Computed values

With PET-OMat-S (machine-learned potential), we obtain for orthorhombic Sn<sub>3</sub>Ag<sub>4</sub>Ca<sub>2</sub>Ge (Amm2) a V/N of 24.2 Å3/atom.